Computed values

compound; space group; case; method; remark; result
Nb2W2S3Se5; Pm; neutral W vacancy (next to 2 S and 4 Se), 24-atom cell; HSE06+D3(BJ); -; density of states within about 0.4 eV of the Fermi level 0.145 states/eV per atom
CaLa2SnN; P2/m; titanium-on-tin substitution, on 1 of 6 sublattice sites; DFT (r2SCAN); -; "density of states within about 0.4 eV of the Fermi level 0.441 states/eV per atom; spin polarisation near the Fermi level -16.56 %; net spin moment of the cell 5.553 μB; largest spin moment on one atom 2.678 μB"
HfMoCr4; F-43m; neutral Cr vacancy, 24-atom cell; DFT (PBEsol); -; density of states within about 0.4 eV of the Fermi level 0.966 states/eV per atom
HfTa3C4; Cmmm; neutral vacant carbon site (next to 1 Hf and 5 Ta), periodic cell with 32 atoms; optB88-vdW; -; density of states within about 0.4 eV of the Fermi level 0.281 states/eV per atom
Zr2Ge; P31m; neutral vacant germanium site (site 2 of 2), periodic cell with 27 atoms; DFT (PBEsol); -; density of states within about 0.4 eV of the Fermi level 0.823 states/eV per atom
Ti2Pd2InGa; P-6m2; -; hybrid DFT (HSE06); -; density of states within about 0.4 eV of the Fermi level 0.510 states/eV per atom
ordered Mg0.875Zn0.125; P3m1; neutral magnesium-on-zinc antisite, periodic cell with 72 atoms; DFT (r2SCAN); -; density of states within about 0.4 eV of the Fermi level 0.323 states/eV per atom
Ni2Si3; P63/mmc; Al substituting for Ni, 1 in 12; hybrid DFT (HSE06); -; density of states within about 0.4 eV of the Fermi level 0.218 states/eV per atom
Mg7In; C2/m; neutral nitrogen interstitial, periodic cell with 32 atoms; DFT (r2SCAN); -; density of states within about 0.4 eV of the Fermi level 0.374 states/eV per atom
Mg2Au2Ag; P4/mbm; lithium-on-silver substitution, on 1 of 8 sublattice sites; DFT (PBEsol); -; density of states within about 0.4 eV of the Fermi level 0.304 states/eV per atom
HfNi2Si2; I4/mmm; tantalum-on-hafnium substitution, on 1 of 9 sublattice sites; DFT (r2SCAN); -; density of states within about 0.4 eV of the Fermi level 0.506 states/eV per atom
Zr6PtGe2; P31m; neutral platinum-on-zirconium antisite (4-fold site), periodic cell with 27 atoms; HISS; -; density of states within about 0.4 eV of the Fermi level 0.608 states/eV per atom
Co4Pd3; P3m1; -; DFT (PBEsol); -; "density of states within about 0.4 eV of the Fermi level 1.033 states/eV per atom; spin polarisation near the Fermi level -64.22 %; largest spin moment on one atom 1.975 μB"
L10 CoPt; -; manganese-on-platinum substitution, on 1 of 16 sublattice sites; r2SCAN+rVV10; -; "density of states within about 0.4 eV of the Fermi level 0.840 states/eV per atom; spin polarisation near the Fermi level -63.59 %; net spin moment of the cell 41.78 μB; largest spin moment on one atom 3.664 μB"
W3MoRu12; Pmm2; -; r2SCAN+SOC; -; density of states within about 0.4 eV of the Fermi level 0.974 states/eV per atom
La2CoPdC; P4/mmm; neutral palladium-on-cobalt antisite, periodic cell with 30 atoms; HSEsol; -; density of states within about 0.4 eV of the Fermi level 0.383 states/eV per atom
Sc2Ni3Sn2; R3m; neutral vacant scandium site (13-fold site), periodic cell with 28 atoms; DFT (PBEsol); -; density of states within about 0.4 eV of the Fermi level 0.700 states/eV per atom
IrAl3; P63/mmc; arsenic-on-iridium substitution, x_As = 5.56%; DFT (PBEsol); -; density of states within about 0.4 eV of the Fermi level 0.229 states/eV per atom
YNi5B2; Immm; -; r2SCAN+SOC; -; density of states within about 0.4 eV of the Fermi level 0.507 states/eV per atom
LaPt4Zn6; P-6m2; Au substituting for Zn (11-fold site), 1 in 18; DFT (PBEsol); -; density of states within about 0.4 eV of the Fermi level 0.369 states/eV per atom
Ca3MgIn12; P4/mmm; neutral helium interstitial, periodic cell with 32 atoms; optPBE-vdW; -; density of states within about 0.4 eV of the Fermi level 0.461 states/eV per atom
Ga7AlN5As3; P3m1; Pb substituting for Ga (next to 1 N), 1 in 14; DFT (r2SCAN); -; density of states within about 0.4 eV of the Fermi level 0.067 states/eV per atom
Mn8Si; I4/mmm; -; MS0; -; density of states within about 0.4 eV of the Fermi level 0.944 states/eV per atom
A15 Mo3Ir; -; palladium-on-molybdenum substitution, on 1 of 24 sublattice sites; r2SCAN+SOC; -; density of states within about 0.4 eV of the Fermi level 0.897 states/eV per atom
Ca2MgCu3Sn4; C222; lithium-on-calcium substitution, on 1 of 6 sublattice sites; hybrid DFT (HSE06); doubtful: this method may have relaxed the cell to another structure than the given one; density of states within about 0.4 eV of the Fermi level 0.289 states/eV per atom
BaSr2Pd; Cmcm; Ca substituting for Sr, 1 in 12; hybrid DFT (HSE06); -; density of states within about 0.4 eV of the Fermi level 0.640 states/eV per atom
FeAl6; Cmcm; sodium-on-aluminum substitution (site 2 of 3), on 1 of 24 sublattice sites; vdW-DF-C09; -; density of states within about 0.4 eV of the Fermi level 0.305 states/eV per atom
Ti4MoBi; C2/m; -; DFT (r2SCAN); -; density of states within about 0.4 eV of the Fermi level 0.766 states/eV per atom
TaWSe4; Pmma; neutral tungsten-on-selenium antisite (next to 2 Ta and 1 W), periodic cell with 24 atoms; OFR2; -; density of states within about 0.4 eV of the Fermi level 0.322 states/eV per atom
anti-CdI2-type dititanium oxide; -; arsenic-on-titanium substitution, on 1 of 18 sublattice sites; GFN1-xTB (tight binding); -; density of states within about 0.4 eV of the Fermi level 2.606 states/eV per atom
PtCoO2; R-3m; -; BLYP; doubtful: the average over energy may be far from the value at the Fermi level itself, and can even change the other way; density of states within about 0.4 eV of the Fermi level 0.245 states/eV per atom
PuFe3B2; P6/mmm; lanthanum-on-plutonium substitution, x_La = 16.7%; DFT-LDA; -; "density of states within about 0.4 eV of the Fermi level 1.218 states/eV per atom; spin polarisation near the Fermi level 54.39 %; net spin moment of the cell 13.12 μB; largest spin moment on one atom 3.822 μB"